DFT results

r2SCAN run on Hg2InSe3I in P21 finished: average volume per atom = 31.7 A^3/atom